First-principles data

1. dehydrated surface of amorphous SiO2 bearing strained, exposed Si centers and 1.4 free OH groups per square nanometer, reaction BCl3 → BCl2* + Cl*, surface cell area 1.45 nm²: ωB97M-V//r2SCAN+rVV10 with a CCSD(T) cluster correction (remark: not checked against measurements; one patch of a glass that a learned potential made; the slab has a lower form) reaction energy (from the separated reactants to the adsorbed products) -1.96 eV
2. HCHO* dissociation to HCO* + H* at the (10-15) surface of ruthenium: r2SCAN+rVV10//rev-vdW-DF2 (remark: not checked against measurements) reaction energy (each species adsorbed separately) -0.66 eV
3. the reaction CH3CCHCCH2* → CH3CCH* + CH2C* on Al/Rh-terminated RhAl(110): rev-vdW-DF2 (remark: not checked against measurements) reaction energy (each species adsorbed separately) 0.20 eV
4. amorphous Si3N4 with 4.3 NH2 and 4.3 NH per nm², reaction N-H* + MoCl5 → N-MoCl4* + HCl at a full inhibitor layer of benzenethiol (bound by PhSH + NH2* → C6H5S* + NH3; 3.4 per nm²), less one molecule per cell,, 1.16 nm² cell: HSE06-D3(BJ)//r2SCAN+rVV10 (remark: not checked against measurements; its edge-sharing tetrahedra may be unusually reactive; one patch of a glass that a learned potential made; the slab has a lower form) reaction energy (from the separated reactants to the separated products) -1.54 eV